Simulation summary

tetragonal Cr1 Ga2 Mg1 Rh4 in P4/mmm | PBEsol | bulk modulus: 197 GPa
tetragonal Ca1 Co1 Pt1 Si2 in I4̄m2 | HSE06 (remark: doubtful) | bulk modulus: 105 GPa
Ti2Se in P63/mmc | HSE06 | bulk modulus: 128 GPa
δ-Pd₂Al₃ | HSE06 | bulk modulus: 139 GPa
tetragonal Ag3 Co1 Ti4 in P4/mmm | PET-OMat-S (machine-learned potential) | bulk modulus: 112 GPa
tetragonal Ir6 Ni1 Ru1 in P4/mmm | PBEsol | bulk modulus: 361 GPa
KIrSe2 in P-3m1, on the lattice of KIrS2 | SevenNet-0 (machine-learned potential) | bulk modulus: 83 GPa
tetragonal Ba1 Ca3 H4 Mg4 Sb4 in I4mm | PBEsol | bulk modulus: 40 GPa
orthorhombic P1 Sc2 Se1 in Pmmn, on the lattice of Sc2AsSe | PET-MAD-S 1.6 (machine-learned potential) | bulk modulus: 70 GPa
tetragonal Co1 Ta2 in I4/mcm | r2SCAN | bulk modulus: 236 GPa
rhombohedral Ir1 Nb3 Ni3 Si5 in R3m | MACE-MPA-0 (machine-learned potential) | bulk modulus: 158 GPa
NbNi2Zn3 in P4/mmm | PBEsol | bulk modulus: 167 GPa
Cu in Fm-3m | optB88-vdW | bulk modulus: 160 GPa [lab value: bulk modulus = 140 GPa (293 K, soft)]
cubic Ni1 Sc1 in Pm3̄m | PET-OMAD-S (machine-learned potential) | bulk modulus: 111 GPa
monoclinic Mg2 S2 Se1 Zn1 in C2 | PET-OMAD-S (machine-learned potential) | bulk modulus: 69 GPa
tetragonal Mg1 Nb1 Pt2 in P4/mmm | PET-OMAD-S (machine-learned potential) | bulk modulus: 162 GPa
monoclinic Se5 Ti3 in C2/c | MACE-MPA-0 (machine-learned potential) | bulk modulus: 52 GPa
trigonal Cd4 S1 Se3 in P3m1 | PET-OMat-S (machine-learned potential) | bulk modulus: 47 GPa
monoclinic La1 Si2 Sr1 Zn2 in C2/m | PET-OMat-S (machine-learned potential) | bulk modulus: 62 GPa
V4AuAlB2 in P-6m2 | MACE-MPA-0 (machine-learned potential) | bulk modulus: 125 GPa
cubic Ir1 Si2 in Fm3̄m | r2SCAN | bulk modulus: 200 GPa
monoclinic Hg1 Pb3 Sn2 Te6 in C2/m | r2SCAN | bulk modulus: 43 GPa
monoclinic C4 Hf2 Ta1 W1 in C2/m | PET-OMat-S (machine-learned potential) | bulk modulus: 284 GPa
monoclinic Ag2 Al1 Bi1 O4 in P2/m | PBEsol | bulk modulus: 123 GPa
hexagonal Bi1 F1 S1 in P6₃mc | rev-vdW-DF2 | bulk modulus: 53 GPa
tetragonal Al1 Hf5 Zn2 in I4/mmm | HSE06 | bulk modulus: 106 GPa
cubic Ba4 Fe1 in Pm3̄m | r2SCAN | bulk modulus: 12 GPa
RbClF in I4/mmm | SevenNet-l3i5 (machine-learned potential) | bulk modulus: 17 GPa
rhombohedral Au1 Cu2 Ga1 Lu4 in R3̄m | MACE-MPA-0 (machine-learned potential) | bulk modulus: 79 GPa
ZrNi6Ge6 in P6/mmm | r2SCAN | bulk modulus: 166 GPa
Li3SbO4 in I4/mmm | PET-OMat-S (machine-learned potential) | bulk modulus: 95 GPa
trigonal As2 Pb2 Po2 S3 in P3̄m1 | LDA | bulk modulus: 49 GPa